At the MACE-MPA-0 (machine-learned potential) level, SnHfPb2O6 [R3, rhombohedral] (remark: doubtful: it relaxed to a cell whose proportions differ from the given one's by over 8%) shows a bulk modulus B0 of 32 GPa.
According to r2SCAN meta-GGA, Fr2KAsH2F4 [I4/mmm] has a volume per atom of 20.1 A^3/atom.
At the HSE06 hybrid DFT level, RbCu3TeSe [P3m1] shows a calculated band gap Eg of 2.38 eV.
At the DFT (PBEsol) level, NiRuNbMg [F-43m, cubic] shows a ΔHf of -0.15 eV atom⁻¹.
According to DFT (PBEsol), InAlSn2 [P4/mmm] (remark: without LO-TO splitting) has a maximum zone-center phonon frequency (no LO-TO splitting) of 190 cm⁻¹.
At the PET-OMAD-S (machine-learned potential) level, Mo2Si2C [P63/mmc] shows an elastic constant C44 of 47.63 GPa, a ν_VRH of 0.387, a longitudinal sound speed in the polycrystalline material of 6.054 km/s, a polycrystalline transverse sound velocity of 2.600 km/s and a ΘD (elastic) of 368.5 K.
According to AM05, YPt [Cmcm] has an electronic density of states near the Fermi level (within about 0.2 eV) of 0.699 states/eV per atom and a Fermi-surface average of vF of 4.643 10⁵ m/s.
At the HSE06 hybrid DFT level, Ga5FeHf [P4/mmm, tetragonal] (remark: without LO-TO splitting) shows a maximum zone-center phonon frequency (no LO-TO splitting) of 304 cm⁻¹.